DFT results

MgZn4Se4Te [Cm] was studied in LDA, where its directionally averaged hole effective mass (harmonic mean) equals 0.249 m_e.

Within r²SCAN+rVV10, zirconium tungstate [P-3m1] (remark: doubtful: it relaxed to a cell whose proportions differ from the given one's by over 8%) is found to have a directionally averaged hole effective mass (harmonic mean) of 2.611 m_e.

InAlGa2TeSe3 [Cm] was studied in HSE06+D3(BJ), where its directionally averaged hole effective mass (harmonic mean) equals 0.289 m_e, its Voigt–Reuss–Hill shear modulus equals 20.36 GPa, its Young's modulus E in the Hill approximation equals 50.61 GPa, its maximum phonon frequency at Γ (simulation cell) equals 390.3 cm⁻¹, its ΔE_mix vs. Cm InGa3TeSe3 and Cm InAl3TeSe3 equals -3.090 meV/atom and its Poisson's ratio (Hill) equals 0.243.

RbK2OCl [P4/mbm] was studied in r²SCAN, where its directionally averaged hole effective mass (harmonic mean) equals 1.245 m_e, its Voigt–Reuss–Hill shear modulus equals 11.64 GPa, its Young's modulus E in the Hill approximation equals 29.54 GPa, its C11 equals 32.67 GPa and its C12 equals 14.67 GPa.

Within r²SCAN+rVV10, PtTeCl2 [P-1] (remark: doubtful) is found to have a directionally averaged hole effective mass (harmonic mean) of 1.291 m_e.

Within mBEEF, KScSSe [P3m1] (remark: doubtful) is found to have a directionally averaged hole effective mass (harmonic mean) of 0.586 m_e.

Within mBEEF, Mg4HgO5 [I4/m] (remark: doubtful) is found to have a directionally averaged hole effective mass (harmonic mean) of 1.886 m_e.

Within optPBE-vdW, Li2NbSbO6 [R-3] is found to have a directionally averaged hole effective mass (harmonic mean) of 2.192 m_e.

Within GGA-PBEsol, AgIrS2 [P-3m1] (remark: doubtful) is found to have a directionally averaged hole effective mass (harmonic mean) of 0.332 m_e.

Ba3O2Se [P-3m1] was studied in GGA-PBEsol, where its directionally averaged hole effective mass (harmonic mean) equals 0.742 m_e, its Voigt–Reuss–Hill shear modulus equals 28.12 GPa, its Young's modulus E in the Hill approximation equals 72.96 GPa, its C11 equals 91.43 GPa and its C12 equals 46.52 GPa.

NaAg2TlCl6 [R3] was studied in vdW-DF3-opt2 (remark: doubtful), where its directionally averaged hole effective mass (harmonic mean) equals 2.029 m_e.

LaYTa2O8 [C2] was studied in LDA, where its directionally averaged hole effective mass (harmonic mean) equals 1.942 m_e.

Within r²SCAN-L, SrAg6F8 [R-3] is found to have a directionally averaged hole effective mass (harmonic mean) of 4.455 m_e.

Sc2SSe2 [Immm] was studied in vdW-DF-cx, where its directionally averaged hole effective mass (harmonic mean) equals 0.298 m_e.

CdZn2Te3 [P31m] was studied in r²SCAN+D3(BJ), where its directionally averaged hole effective mass (harmonic mean) equals 0.271 m_e.

Within GGA-PBEsol, KSbTe2 [R-3m] (remark: doubtful) is found to have a directionally averaged hole effective mass (harmonic mean) of 1.051 m_e.

Pt2Si2SO5 [Cm] was studied in HSE (remark: doubtful), where its directionally averaged hole effective mass (harmonic mean) equals 0.682 m_e.

Within GGA-PBEsol, Ga2SSeTe [Cm] is found to have a directionally averaged hole effective mass (harmonic mean) of 0.588 m_e, a Voigt–Reuss–Hill shear modulus of 18.52 GPa, a Young's modulus E in the Hill approximation of 45.97 GPa, a Poisson's ratio (Hill) of 0.241 and a polycrystalline longitudinal elastic wave velocity vl of 3.331 km s⁻¹.

CsLiSe [P-6m2] was studied in r²SCAN (remark: doubtful), where its directionally averaged hole effective mass (harmonic mean) equals 1.199 m_e.

BeCd2ZnTe4 [R3m] was studied in r²SCAN+D4, where its directionally averaged hole effective mass (harmonic mean) equals 0.277 m_e.

Pb2CdO2I2 [C2/m] was studied in rVV10, where its directionally averaged hole effective mass (harmonic mean) equals 1.175 m_e, its Voigt–Reuss–Hill shear modulus equals 15.55 GPa, its Young's modulus E in the Hill approximation equals 40.51 GPa, its maximum phonon frequency at Γ (simulation cell) equals 414.0 cm⁻¹, its Poisson's ratio (Hill) equals 0.303 and its polycrystalline longitudinal elastic wave velocity vl equals 2.740 km s⁻¹.

Within r²SCAN, MgBe2Zn2Se5 [R3m] is found to have a directionally averaged hole effective mass (harmonic mean) of 0.423 m_e.

Rb2H2Te [C2/c] was studied in r²SCAN+D3(BJ)-ATM (remark: doubtful), where its directionally averaged hole effective mass (harmonic mean) equals 3.016 m_e.

Within TASK, AgAlSiSe4 [I-4] is found to have a directionally averaged hole effective mass (harmonic mean) of 1.260 m_e.